First-principles data

Task: estimate the r2SCAN+DMFT at 600 K with a fixed double counting result for C1b MnPtSb (double counting: fixed, kelvin: 600).
Answer: proportion of states on the magnetic ions at the poorer edge of the DMFT band gap, defined as 0 if the gap is absent or set by a broad band 0.00 %

Task: estimate the r2SCAN+D4 result for Th(HF)(HNO3)15(XeF2)14(NO3)XeF3 (space group Cm).
Answer: mass per unit volume 3.42 g/cc and signed distance to the hull of all other phases (positive above) 155 meV atom⁻¹

Task: estimate the HSE06 result for Cd4BeTe5 (space group R3m).
Answer: computed direct band gap 1.78 eV

Q: What does r2SCAN give for Y4Sb3 (space group I-43d)?
A: The bulk modulus K is 68 GPa.

Q: What does r2SCAN give for interstitial C in CaNbB4 (space group P6/mmm)?
A: The relaxation volume Ω_rel of an interstitial carbon atom is 11.8 Å³ and the net cell magnetic moment change ΔM for one added C atom is 0.00 μ_B.

Task: estimate the r2SCAN result for a (10-11)-oriented PrAl2Si2 surface (space group P-3m1).
Answer: surface energy σ 0.81 J/m²

Task: estimate the r2SCAN, against HSE06's band edges result for V on In's site in bixbyite In2O3 (space group Ia-3).
Answer: deepest defect transition level, from the nearer of the VBM and CBM 0.93 eV, peak emission energy Eem of the defect 1.01 eV and classical capture barrier height in the configuration coordinate diagram 0.39 eV

Task: estimate the r2SCAN result for Sr3Zr2O7 (space group I4/mmm).
Answer: computed direct band gap 3.98 eV

Q: What does r2SCAN+rVV10 give for La5RhSb2 (space group Pnma)?
A: The formation energy is -1.04 eV atom⁻¹.

Q: What does r2SCAN+rVV10 give for the (10-2) surface of NaSb (space group P21/c)?
A: The surface energy σ is 0.33 J/m².

Q: What does r2SCAN give for Nd2ZnSi3 (space group P6/mmm)?
A: The bulk modulus K is 93 GPa.

Task: estimate the r2SCAN result for Zr3GaC (space group Cmcm).
Answer: mass per unit volume 6.62 g/cc, signed distance to the hull of all other phases (positive above) -27 meV atom⁻¹, energy of cohesion 6.28 eV atom⁻¹ and D(EF) 0.63 per eV per atom

Q: What does the study of a defect (r2SCAN+rVV10, against HSE06's band edges) give for a H interstitial defect in RaErAuSe3 (space group Cmcm)?
A: The formation energy of interstitial H⁺ with the Fermi level at the valence band maximum is 1.04 eV and the defect formation energy for a midgap Fermi level, minimized over the allowed atomic chemical potentials is 2.02 eV.

Task: estimate the r2SCAN+rVV10 result for a (121)-oriented Ga(NO2)(NO3)4 surface (space group I-4) (remark: may be polar).
Answer: surface energy σ 0.24 J/m²

Task: estimate the r2SCANh result for Mg4VO5 (space group I4/m).
Answer: computed direct band gap 3.15 eV, mass per unit volume 4.03 g/cc and signed distance to the hull of all other phases (positive above) 9 meV atom⁻¹

Q: What does HSE06 give for TiSnO4 (space group Cmmm)?
A: The mean atomic volume is 11.2 Å³/atom.

Q: What does r2SCAN give for LiSbTeO6 (space group P-31c)?
A: The shear elastic modulus is 34 GPa and the Young's modulus of elasticity is 87 GPa.

Task: estimate the r2SCAN+rVV10 result for Dy2NiSi2 (space group C2/m).
Answer: formation energy -0.89 eV atom⁻¹

Q: What does r2SCAN+rVV10 give for Cd32Be7AuTe40 (space group I-4)?
A: The bulk modulus K is 45 GPa.

Q: What does r2SCAN give for Fe5Co (space group Cmmm)?
A: The elongation of the Wulff shape is 1.02, the Wulff shape flatness is 1.01, the weighted surface energy γ̄ (Wulff shape) is 2.668 J/m², the formation energy E_f of 5 nm NPs is 0.151 eV atom⁻¹ and the sphericity of the equilibrium crystal shape is 0.98.

Q: What does r2SCAN+rVV10 give for ScWOs (space group Imma)?
A: The mass per unit volume is 13.43 g/cc, the signed distance to the hull of all other phases (positive above) is 51 meV atom⁻¹, the energy of cohesion is 7.31 eV atom⁻¹ and the D(EF) is 0.74 per eV per atom.

Q: What does rev-vdW-DF2 give for SbS2 (space group C2/m)?
A: The formation energy is -0.26 eV atom⁻¹.

Q: What does RPBE give for a (130)-oriented Ti3GaN surface (space group Cmcm)?
A: The ΔE_H (RPBE) is -1.04 eV.

Task: estimate the HSE06 result for Cu3InTe4 (space group I-42m).
Answer: computed band-gap energy 0.00 eV